Calculated properties

Hf3Ti2C5 (Immm), (010) surface, 6.8 Å film by GGA-PBEsol → surface energy σ 1.90 J m⁻²